orthorhombic AuLa [Pnma, #62]
functional: r²SCAN
E_form: -0.92 eV atom⁻¹

rhombohedral Cu6SrF8 [R-3, #148], ε_biax = +1.5% in the (0001) plane
functional: GGA-PBEsol
electron effective mass m*: 1.06 m_0